Compound; Symmetry; System; Theory; Spin polarization around the Fermi energy [%]; net spin magnetization integrated over the cell [μ_B]; Largest local spin magnetic moment μ_spin [μ_B]
Ba₃CaRu₂O₉; P3̄m1, trigonal; substitutional copper impurity at the ruthenium site (Cu_Ru), Cu doping level: 25%; HSE06; 35.37; 3; 1.718